mBJ run on Zn4CdMgO6 [Cm, monoclinic] finished: calculated band gap = 2.53 eV
GW (G0W0 from PBE) run on cubic tripotassium bismuthide finished: calculated E_g (direct) = 0.670 eV
HSE06@PBE run on ZrHfSiGeTe8, 2D form, +2% uniaxial strain along a shortest lattice vector finished: calculated band gap = 1.36 eV
PBEsol run on Co4Fe9Mn3 [Pmmm, orthorhombic], +0.75% uniaxial strain along [001] finished: magnetization M = 2.06 Bohr magnetons per atom